Calculated properties

Q: What does LAK on r2SCAN geometries give for an In atom (bonded to 5 O; 3.93 Å from the defect) at an O vacancy holding two H (charge +2; as one H on metal and a hydroxyl; the missing O was bonded to 2 In and 1 Zn; nearest metals Zn at 1.9 Å, In at 2.3 Å, In at 2.5 Å, Zn at 2.7 Å and In at 3.4 Å) in amorphous indium-zinc oxide (5:1 In:Zn) (remark: such values missed their lab check, which had only other elements; a learned potential made the glass; the sign means little, as η is near 1)?
A: The ¹¹⁵In quadrupole coupling C_Q (eQV_zz/h) is -210 MHz.

Task: estimate the RPBE//rev-vdW-DF2 result for the reaction Cu(P(CH3)3)(Cp)* → Cu(P(CH3)3)* + (Cp)* on Al-terminated θ-CuAl2(001) precovered with 6.6 CH3 per nm² (1.83 nm² cell) (remark: the surface itself rearranges; the saddle has no imaginary mode on a rigid slab; the layer rearranges into a higher form than its reference, and a lower one may exist; the reactant is unbound in this method, so this means little).
Answer: transition-state energy relative to the adsorbed reactant 2.36 eV

Q: What does DFT-PBEsol give for wz-GaN:Zn,Ge with 25% Zn and 25% Ge as percentages of all cation sites (σ = 0, monodomain, single SQS configuration, Ga24Zn12Ge12N48) (remark: not checked against measurements)?
A: The elastic stiffness constant C11 is 315 GPa, the elastic stiffness constant C12 is 122 GPa, the elastic stiffness constant C13 is 92 GPa, the elastic stiffness constant C33 is 357 GPa and the elastic stiffness constant C44 is 83 GPa.

Task: estimate the optB88-vdW//rev-vdW-DF2 result for the reaction cyclo[CH(Si)CHCHCHCH]* → (Cp)* + Si* on Mo/Si-terminated tetragonal MoSi2(110) (remark: not checked against measurements).
Answer: ΔrE for separately adsorbed species -0.29 eV

Q: What does DFT-r2SCAN give for a Zn atom (bonded to 4 O; 2.48 Å from the defect) at interstitial H (charge -1; as a hydroxyl; nearest metals Zn at 2.2 Å, Zn at 2.4 Å, Zn at 2.5 Å, Zn at 2.5 Å and Zn at 2.6 Å) in amorphous indium-zinc oxide (1:2 In:Zn) (remark: not checked against measurements; a learned potential made the glass; it may ionize in a larger cell; metals trap two of the electrons, and in HSE06 such forms are almost never as stable as charge +1; includes a lasting rearrangement of the glass; without the cell's charged background, about 0.2 eV higher per unit of positive charge; with the core hole its sign may differ)?
A: The Zn 1s BE shift (initial state only) vs. mean Zn BE of the defect-free film is 0.08 eV and the Zn 1s binding energy shift in the initial-state approximation, relative to the same atom without the defect is 0.13 eV.

Task: estimate the DFT-r2SCAN result for the point defect B_i in molybdenum hemicarbide in Pbcn (energetically preferred site, surrounded by 6 Mo and 2 C, B chemical potential from rhombohedral α-B) (remark: not checked against measurements).
Answer: heat of solution without zero-point correction 0.69 eV

Q: What does DFT-r2SCAN give for the V_Si–Mg_Si complex in 4H-carborundum (kk configuration on Si sites, total magnetic moment 0 μ_B for q = 0 and 1 μ_B for q = -1, metastable configuration for q = -1) (remark: the same atoms are lower as another defect; the spin is unsure; may be a broken-symmetry spin state)?
A: The generalized coordinate change ΔQ, charge states 0/-1 is 0.82 amu^½ Å and the peak atomic displacement for the 0/-1 charge-state pair is 0.10 Å.

Task: estimate the r2SCAN+rVV10 result for the band of the Ir-O stretch of O bonded to Ir and Mo (2 modes per cell) at the reacting site before the step MoO2Cl* → MoO2* + Cl* (earlier: MoO2Cl2 dissociates at its bond to Cl) on Ir(111) with no preadsorbed species (simulation cell of 1.0 nm²) (remark: such values missed their lab check in r2SCAN+rVV10).
Answer: intensity-weighted band centre (harmonic) 369 1/cm

Task: estimate the DFT-PBEsol result for a (001) superlattice of anatase TiO2 and SiO2 (2 and 1 cation planes in turn, stress-free, space group C2/c, the ideal anatase cell's axes a ≤ b, single domain at 0 K and fixed strain) (remark: the same calculation in r2SCAN+rVV10 missed its lab check).
Answer: average static dielectric constant 17.3, static permittivity ε⊥ perpendicular to the layers 13.2, static dielectric constant along a 19.3, static κ along the b axis 19.3 and εc(0) 13.3

Q: What does r2SCAN + defect scattering theory give for the rearranged defect that replaces one Al with Cl in AlAu in P21/m (lattice parameter β = 92 deg) (remark: not checked against measurements; less reliable, as a host atom has left its site; another form has nearly the same energy)?
A: The average residual resistivity per at.% over crystal directions, dilute limit is 31.4 μΩ cm per at.%, the specific residual resistivity along the a axis (dilute limit) is 42.4 μΩ cm per at.%, the Δρ0,b/c in the dilute limit is 32.3 μΩ cm per at.% and the specific residual resistivity along the c axis (dilute limit) is 19.4 μΩ cm per at.%.

Task: estimate the HSE06 on r2SCAN geometries result for a Zn atom (bonded to 3 O and 1 H; to 4 O without the defect; 1.81 Å from the defect) at an O vacancy holding one H (charge -1; as H on metal; the missing O was bonded to 2 In, 1 Ga and 1 Zn; nearest metals Zn at 1.8 Å, Ga at 2.0 Å, In at 2.2 Å, In at 2.6 Å and In at 3.3 Å) in amorphous In-Ga-Zn oxide (In:Ga:Zn = 3:2:1) (remark: such values missed their lab check; a learned potential made the glass; it may ionize in a larger cell; metals trap two of the electrons, and in HSE06 such forms are almost never as stable as charge +1; includes a lasting rearrangement of the glass).
Answer: ⁶⁷Zn quadrupole coupling constant (C_Q) 29.8 MHz

Task: estimate the DFT-r2SCAN result for an In atom (neighbours O at 2.08, 2.11, 2.14 and 2.33 Å; H at 1.81 Å; nearest metal In at 3.28 Å; 1.81 Å from the defect) at an O vacancy holding two H (charge 0; as two H on metals; the missing O was bonded to 4 In; nearest metals In at 2.0 Å, In at 2.2 Å, In at 2.3 Å, In at 2.4 Å and In at 3.3 Å) in In2O3 with an amorphous structure (remark: not checked against measurements; a learned potential made the glass; with the core hole its sign may differ).
Answer: In 1s BE shift (initial state only) vs. mean In BE of the defect-free film 0.07 eV and In 1s binding energy shift in the initial-state approximation, relative to the same atom without the defect -0.27 eV

Q: What does DFT-r2SCAN give for vacant Ga site near the interface of pseudomorphic Al0.5Ga0.5N on GaN(0001) (6.2 Å into GaN from interface 1, Ga-polarity (0001) face of GaN touching Al0.5Ga0.5N, 4 bonds to N) (remark: one site in one model; the same calculation in HSE06 missed its lab check)?
A: The effective U for charge state -1 is 0.41 eV and the effective U for charge state -2 is 0.42 eV.

Task: estimate the DFT (LDA) result for polar orthorhombic (Pca21) Hf0.5Zr0.5O2 with Tb on 6.25% of the cation sites and compensating vacancies on 1.56% of the O sites (stress-free, one quasi-random Hf15Zr15Tb2O63 cell, uniform polarization reversal through the tetragonal structure) (remark: the same calculation in r2SCAN+rVV10 missed its lab check; real films switch at far lower fields).
Answer: forward intrinsic coercive field (maximum-slope estimate from the switching path) 9.6 MV/cm and Ec,int from the path's maximum slope, backward direction 7.5 MV/cm

Task: estimate the harmonic transition-state theory on RPBE//rev-vdW-DF2 result for the reaction Si2H6* → SiH3SiH2* + H* on Co/Si-terminated CoSi(100) precovered with 1.9 (EtCp) per nm² (1.56 nm² cell).
Answer: base-10 logarithm of the per-site reverse rate constant in s⁻¹ at 300 °C and unit coverages 7.5 and log10 of the reactive sticking probability at 300 °C, assuming no blocking by the layer 0.0

Q: What does B2GP-PLYP-D3(BJ)//ωB97X-D3(BJ) give for the gas-phase dissociative ionization e⁻ + MoCl4(thf)2 → MoCl3(thf)2⁺ + Cl + 2 e⁻ (thf: tetrahydrofuran) (remark: not checked against measurements)?
A: The thermochemical threshold at 0 K is 9.16 eV.

Q: What does rev-vdW-DF2 give for the reaction N2H4* → 2 NH2* on Ru(10-15) precovered with 1.8 acac per nm² (1.69 nm² cell, acac: acetylacetonate) (remark: this method missed its lab check on clean surfaces' barriers; any barrier to entering the layer is left out)?
A: The energy of the activated complex relative to the reactant in the gas phase is -2.13 eV.

Task: estimate the r2SCAN+rVV10 result for Sr adatom on free-standing 1H-MoSe2 monolayer with a MoSe_3 vacancy cut from the upper face, one Mo removed with three of its Se neighbours (transition state for permeation through the layer).
Answer: signed height from the midplane of the layer, positive above -0.63 Å, Bader charge of Sr 1.39 e, Hirshfeld spin population of Sr, N↑ − N↓ 0.00 μ_B, total magnetic moment 0.0 μ_B, shortest Sr-Se distance 2.85 Å and shortest Sr-Mo distance 3.26 Å

Task: estimate the HSE06 ΔSCF on r2SCAN geometries result for a Zn atom (neighbours O at 1.87, 1.94, 2.09 and 2.10 Å; nearest metal Zn at 2.85 Å; 2.52 Å from the defect) at interstitial H (charge +1; as a hydroxyl; nearest metals Ga at 2.3 Å, Zn at 2.4 Å, Zn at 2.5 Å, Zn at 2.5 Å and Ga at 2.9 Å) in a-InGaZnO4 (low density, 5.53 g/cc) (remark: not checked against measurements; a learned potential made the glass; without the cell's charged background, about 0.2 eV higher per unit of positive charge).
Answer: Zn 2p BE shift vs. mean Zn BE of the defect-free film 0.44 eV

Task: estimate the r2SCAN+rVV10 result for a monolayer of SnS-type SnGeTe2 whose upper sublayer holds Ge and Te and whose lower sublayer holds Sn and Te (second-lowest form kept from a search in a 2×2 cell, on the polar form's lattice, space group Cmm2) (remark: not checked against measurements; only roughly relaxed, and may have returned to the polar or another known form).
Answer: total energy with respect to the polar structure 49.00 meV per 4-atom cell, magnitude of ΔV across it 0.33 V and geometric thickness (between the outermost planes of atomic centers) 3.00 Å

Task: estimate the DFT-r2SCAN result for an O atom (bonded to 2 In and 1 Zn; 3.15 Å from the defect) at interstitial H (charge -1; as a hydroxyl; nearest metals Zn at 2.4 Å, In at 2.4 Å, Zn at 2.4 Å, In at 2.5 Å and Zn at 2.9 Å) in amorphous InGaZnO_x (In/Ga/Zn molar ratio 5/1/6) (remark: such values missed their lab check; a learned potential made the glass; the structure isn't a minimum in HSE06; it may ionize in a larger cell; metals trap two of the electrons, and in HSE06 such forms are almost never as stable as charge +1).
Answer: NQCC C_Q for ¹⁷O 5.79 MHz and EFG asymmetry parameter η 0.38

Q: What does HISS give for an N dangling bond bonded to two Si, close to the interface of Si3N4 on polar GaN faces (2.7 Å from the Ga-face GaN (0001) interface (interface 1) into the amorphous Si3N4) (remark: one site in one model; the carrier is trapped on other atoms nearby; the same calculation in HSE06 missed its lab check)?
A: The energy of the +1/0 transition level relative to the valence-band edge of GaN is 1.09 eV and the energy of the 0/-1 transition level relative to the valence-band edge of GaN is 1.50 eV.

Task: estimate the HSE06-D3(BJ)//r2SCAN+rVV10 result for the etch reaction MgF2(s) + 2 iPrOH(g) → Mg(OiPr)2(g) + 2 HF(g) of bulk solid phase of MgF2 in P42/mnm (remark: only r2SCAN+rVV10 has a lab check's verdict).
Answer: overall reaction energy per atom removed 5.50 eV

Q: What does RPBE on rescaled r2SCAN geometries give for cleavage through a sheet of interstitial F in the (111) plane of Rh in Fm-3m (4.0 F per nm² or 1 per 4 primitive cells of the plane, neutral cell, cut between atomic planes 2.19 Å apart) (remark: not checked against measurements; may be of another magnetic state)?
A: The change in the work of rigid separation from the pure host value, per fluorine atom is -3.67 eV, the ideal cleavage strength (rigid separation, estimated at the opening where the r2SCAN stress peaks) is 13.3 GPa and the relative change in maximum cleavage stress with respect to the pristine crystal, estimated at the separation where the r²SCAN traction peaks is -55.3 %.

Q: What does ωB97X-D3(BJ) give for the gas-phase oxidative addition Pt(CH2CHCH2)2 + HBr → PtH(CH2CHCH2)2Br (remark: the path may end in a higher isomer of the product)?
A: The Hirshfeld charge at the Pt center of the product is 0.45 e.

Q: What does PBEsol on r2SCAN geometries give for one impact of a neutral 50 eV Ar atom on reconstructed F-terminated a-Al2O3 surface (impinging along the normal, aimed 0.1 Å from the highest Al, with the line 0.84 Å from an F atom 1.3 Å over the top and 0.10 Å from an Al atom in the top level, surface at 0 K) (remark: not checked against measurements; one trajectory, not a mean; a learned potential made the glass)?
A: The net impact-induced energy change after slab relaxation, counting departed species at rest and taking the unimpacted slab plus free projectile as zero is 1.42 eV.

Task: estimate the DFT-r2SCAN result for the H_i–O_P complex in gallium monophosphide (charge 0, C3v symmetry, local vibrational mode: the 3rd highest of 4, shared by the defect's O and H, 2-fold degenerate) (remark: the cell may be too small).
Answer: kinetic energy distribution (KED) fraction for the O atom in the defect 0.56, kinetic energy distribution (KED) fraction for the H atom in the defect 0.12, fraction of the mode's kinetic energy on a nearby P atom (largest contribution among 3 such atoms) 0.06, normalized kinetic energy distribution (KED) weight of the P atom contributing 2nd most to the mode out of 3 nearby 0.06 and mode kinetic energy fraction on the 3rd-largest contributor of 3 nearby P atoms 0.06

Task: estimate the r2SCAN-D4/SMD//B3LYP-D4 result for the aqueous cleavage of the Si-O bond of Si(CF3)(OH)2-OSiH3 (a cluster model of a low-k film or a silane's monolayer) by HF (with 3 extra explicit water molecules and 1 M etchant, via an associative route) (remark: this method missed its lab check).
Answer: free energy of activation ΔG_act (25 °C, max. rise from reactants or any prior minimum) 24.5 kJ/mol and decadic logarithm of the Eyring–Polanyi rate per bond in s⁻¹ at 25 °C with etchant at 1 mol dm⁻³ 8.5

Q: What does rev-vdW-DF2 give for HCHO* on CH2CHCHCH2-precovered Mo(110), 1.8 CH2CHCHCH2 nm⁻² (A = 1.12 nm²) (remark: this method missed its lab check on clean surfaces; the layer has a lower arrangement that the search missed)?
A: The Ead (negative = bound) is -2.43 eV and the change in adsorption energy relative to the clean surface (positive = weaker binding) is -0.04 eV.

Q: What does DFT-r2SCAN give for Cl at the Σ9 (114)[1-10] symmetric tilt grain boundary in bcc W (interstitial solute, areal density 4.69 nm⁻²) (remark: the solute changed the boundary's structure)?
A: The minimum Cl-W distance is 2.31 Å, the Bader charge of the Cl solute is -0.94 e and the dilation normal to the GB plane relative to the clean GB is 0.53 Å.

Task: estimate the HSE06 on r2SCAN geometries result for an O atom (of a hydroxyl; neighbours Ga at 1.97 Å (which has 4 O), Ga at 1.97 Å (5 O); H at 0.983 Å; 0.98 Å from the defect) at interstitial H (charge +1; as a hydroxyl; nearest metals Ga at 2.4 Å, Ga at 2.4 Å, Ga at 2.7 Å, In at 3.1 Å and Ga at 3.1 Å) in amorphous InGaZnO_x (In/Ga/Zn molar ratio 1/4/1) (remark: such values missed their lab check; a learned potential made the glass).
Answer: NQCC C_Q for ¹⁷O 7.74 MHz and EFG asymmetry parameter η 0.27

Q: What does DFT-r2SCAN give for the (1 1 0) surface plane of gold in Fm-3m (16.0 Å slab cut with a step profile, in-plane cell lengths 2.92 and 8.25 Å, Au lying 1.13 Å inward of the outermost atom)?
A: The QTAIM atomic charge is -0.01 e and the shortest Au-Au interatomic distance is 2.795 Å.